DFT results

RPBE predicts that a 3-atom Ti cluster on clean beta-phase Mo2N(001) (most favorable adsorption geometry found, cluster unreacted with the surface) (remark: the same calculation in r2SCAN+rVV10 missed its lab check) has a binding energy per atom against isolated adatoms (positive if bound) of 0.47 eV, an energy per atom relative to the bulk metal of 0.50 eV and a binding energy per atom against free atoms (positive if bound) of 4.31 eV.
DFT (r2SCAN) gives a W_{Ta} center in bcc Ta (remark: the same calculation in PBEsol missed its lab check) a relaxation volume of -2.5 Å³, a slope of the formation energy with tensile biaxial strain in the (110) plane of 30 meV/% and a slope of the formation energy with tensile strain under uniaxial stress along [100] of 8 meV/%.
r2SCAN+rVV10 gives Sc-doped tetragonal (P42/nmc) HfO2 with Sc on 6.25% of cation sites and compensating vacancies on 1.56% of O sites (ε_xx = ε_yy = +1% referred to the polar phase's (111) plane, this phase's own lowest-energy orientation, one SQS realization, Hf30Sc2O63) (remark: not checked against measurements; the tetragonal cell is distorted, and is tetragonal only on average) a shortest edge of the pseudocubic cell of 5.047 Å, a middle edge of the pseudocubic cell of 5.098 Å and a longest edge of the pseudocubic cell of 5.156 Å.
rev-vdW-DF2 gives Ge on Te's site in free-standing monolayer 2H-MoTe2 a most stable charge with Fermi level in mid gap of 0.00 e.